Computed values

Calculations on RbNaAsH [P3m1] with r2SCAN meta-GGA yield a formation energy per atom of -0.45 eV atom⁻¹.